DFT results

DFT-r2SCAN run on cubic titanium nitride (space group Fm3̄m), [111] tensile test at a constant confining pressure of 4 GPa, other stresses relaxed, stress and strain measured from the hydrostatically compressed state (remark: past the first instability in r2SCAN) finished: lateral strain normal to both the tensile axis and [11̄0] at 32.5% elongation = -4.1 %, lateral strain normal to both the tensile axis and [11̄0] at 35% elongation = -4.2 %, lateral strain normal to both the tensile axis and [11̄0] at 37.5% elongation = -4.3 %, lateral strain normal to both the tensile axis and [11̄0] at 40% elongation = -4.4 %, lateral strain normal to both the tensile axis and [11̄0] at 42.5% elongation = -4.6 %, lateral strain normal to both the tensile axis and [11̄0] at 45% elongation = -4.8 %
DFT-r2SCAN run on cubic tantalum (space group Im3̄m), tensile axis ∥ [100], all other σij = 0 finished: lateral strain normal to both the tensile axis and [010] at 1% elongation = -0.4 %, lateral strain normal to both the tensile axis and [010] at 2.5% elongation = -0.9 %, lateral strain normal to both the tensile axis and [010] at 5% elongation = -1.8 %, lateral strain normal to both the tensile axis and [010] at 7.5% elongation = -2.6 %, lateral strain normal to both the tensile axis and [010] at 10% elongation = -3.4 %, lateral strain normal to both the tensile axis and [010] at 12.5% elongation = -4.2 %